Computed values

Compound; System; Method; Remark; Result
a free-standing (011) film of 8 cation layers cut from monoclinic (P21/c) ZrO2; with 1 × (3 O replaced by 2 N) on each face per 38 Å² cell; r²SCAN+rVV10; "the same calculation in HSE06 missed its lab check; the k-mesh can miss a band edge"; ionisation energy from the bulk band edge (mean of both faces) 5.83 eV
cubic HfO2 (111) slab model (space group P-43m, 4 cation layers, no substrate); bare, held to its symmetry; r²SCAN+rVV10; "not checked against measurements; keeps its phase only while its symmetry is held; the k-mesh can miss a band edge"; "ionization potential (IP) at the face with the higher vacuum level 7.08 eV; IP (surface with the lower vacuum level) 7.03 eV; electron affinity E_ea of the termination with the higher vacuum energy 2.58 eV; E_EA on the low-vacuum-level side of the slab 2.54 eV; calculated band gap (counting any surface states) 4.49 eV"